Simulation summary

| crystal | space group | case | functional | remark | vacuum work function [eV] |
|---|---|---|---|---|---|
| HfZr₂N₃(001) surface | Immm | 9.6 Å film | PBEsol | - | 2.84 |
| Ag2CuSn | Pmn21 | (100) surface, 4.6 Å film | PBEsol | - | 4.54 |
| tantalum digermanide (TaGe₂) | - | (0001) slab, about 9 Å thick | WC | - | 4.43 |
| HfNi₂Si₂(100) surface | I4/mmm | 7.4 Å film | PBE | - | 4.77 |
| L10 NiFe(110) surface | P4/mmm | 3.5 Å film | LDA | - | 4.64 |
| elemental ruthenium (Ru) | - | (10-10) slab, about 9 Å thick, with Co for the outermost Ru | LDA | - | 5.26 |
| FePt | - | (110) film, about 8 Å thick, with Mo for the outermost Fe | PBEsol | doubtful | 4.94 |
| CoFe | - | (010) slab, about 12 Å thick ({110} on the underlying cubic axes), with W for the outermost Fe | PBEsol | - | 4.95 |